Q: What does r2SCAN+rVV10 give for NpCe3Tl3S8 [#166]?
A: The formation energy from the elements is -1.69 eV atom⁻¹.

Q: What does DFT (r2SCAN) give for LaNiAl [Pnma]?
A: The absorption cross section per particle volume (C_abs/V) for a small sphere immersed in water, 400 to 700 nm is 13 μm²/μm³ and the absorption cross section per particle volume (C_abs/V) for a small sphere immersed in water, 700 to 1350 nm is 4.2 μm²/μm³.

Q: What does DFT (r2SCAN) give for CaLa3Pd12 [P4/mmm]?
A: The formation energy from the elements is -0.75 eV atom⁻¹.

Task: estimate the r2SCAN+U result for RuFe2Ba3O9 [#164].
Answer: Vzz(Fe) 2.17 ×10²¹ V/m², iron electric field gradient (EFG) asymmetry parameter 0.00, Vzz(Ru) -2.23 ×10²¹ V/m², ruthenium electric field gradient (EFG) asymmetry parameter 0.00, absolute value of eQV_zz/h at the ruthenium nucleus 24.8 MHz and highest Ru NQR frequency 7.45 MHz

Task: estimate the r2SCAN+U result for MnZnBi2O6 [#99].
Answer: Bi 6s orbital occupancy per atom 1.8, occupied Bi 6s band center relative to the valence band maximum -8.85 eV, Bi 6p orbital occupancy per atom 1.3, occupied Bi 6p band center relative to the valence band maximum -3.79 eV, Zn 3d orbital occupancy per atom 9.9 and occupied Zn 3d band center relative to the valence band maximum -4.55 eV

Q: What does DFT (r2SCAN) give for Al4CoHf [#51]?
A: The plasma frequency is 3.13 eV, the Fermi velocity vF (rms) is 3.22 ×10⁵ m/s, the bulk resistivity × electron mean free path is 17.6 ×10⁻¹⁶ Ω m², the min. plasma freq. is 2.87 eV, the largest principal plasma frequency is 3.47 eV and the ρλ product along the best axis is 14.6 ×10⁻¹⁶ Ω m².

Q: What does DFT (r2SCAN) give for Au2Ca6N3Cl [#164]?
A: The distance to the convex hull is 12 meV/atom, the cohesive energy is 4.13 eV atom⁻¹, the D_calc is 4.99 g/cc and the formation enthalpy with spin-orbit coupling is -1.193 eV atom⁻¹.

Q: What does DFT (r2SCAN) give for Ta2Ac5O12 [#12]?
A: The E(VB) − E(VB−1) in the spin channel of the valence-band maximum is 2.83 eV.

Q: What does DFT (r2SCAN) give for PdNi3TiZrHfAs4 [#6]?
A: The Ni 3d orbital occupancy per atom is 8.9, the normalized first moment of the occupied Ni 3d projected density of states about EF is -2.29 eV, the Pd 4d orbital occupancy per atom is 9.1, the normalized first moment of the occupied Pd 4d projected density of states about EF is -4.14 eV, the As 4s orbital occupancy per atom is 1.6 and the normalized first moment of the occupied As 4s projected density of states about EF is -12.22 eV.

Task: estimate the DFT (r2SCAN) result for AgOsLa2C [#123].
Answer: worst-axis resistivity scaling figure of merit ρ0 × λ 19.3 ×10⁻¹⁶ Ω m²

Task: estimate the r2SCAN+rVV10 result for YLaAs [#139].
Answer: worst-axis resistivity scaling figure of merit ρ0 × λ 44.4 ×10⁻¹⁶ Ω m² and current spin polarisation P 11 %

Q: What does r2SCAN+U shifted to the HSE06 gap give for Mo3KCs2F12 [#166]?
A: The refractive index perpendicular to the c axis at 589 nm is 1.55 and the n (E ∥ c, λ = 589 nm) is 1.59.

Task: estimate the DFT (r2SCAN) result for Au8Pt4Y [#139].
Answer: average imaginary part of the interband relative permittivity (800–2500 nm) 41

Q: What does r2SCAN+U give for V2Co2MgO8 [#12]?
A: The shear modulus G is 62.8 GPa, the modulus of elasticity is 163 GPa, the Poisson's ratio σ is 0.30, the D_calc is 4.32 g/cc, the modulus of hydrostatic compression is 134 GPa and the AU is 0.09.

Task: estimate the r2SCAN+rVV10 shifted to the HSE06 gap result for Tl2GaBr3 [Immm].
Answer: n (E ∥ a, λ = 589 nm) 2.47, refractive index nb at 589 nm 2.46 and n (E ∥ c, λ = 589 nm) 2.48

Q: What does r2SCAN shifted to the HSE06 gap give for Ac2PH2Cl [#164]?
A: The refractive index perpendicular to the c axis at 589 nm is 2.83 and the n (E ∥ c, λ = 589 nm) is 2.72.